DFT results

Q: What does RPBE at r²SCAN's lattice give for a defect pair of a substitutional Si impurity at the Hf site and a substitutional Sr impurity at the Hf site (Si$_{Hf}$–Sr$_{Hf}$) in monoclinic HfO$_2$ (P2$_1$/c, monoclinic) (charge -2, C1 symmetry)?
A: The average Si–O bond length over 3 bonds to the defect Si is 1.658 Å.

Task: estimate the HSE06 at r²SCAN's lattice result for a defect pair of a substitutional Hf impurity at the Al site and a substitutional Si impurity at the Al site (Hf$_{Al}$–Si$_{Al}$) in theta-Al$_2$O$_3$ (C2/m, monoclinic) (charge 0, Cs symmetry).
Answer: average Si–O bond length over 3 bonds to the defect Si 1.712 Å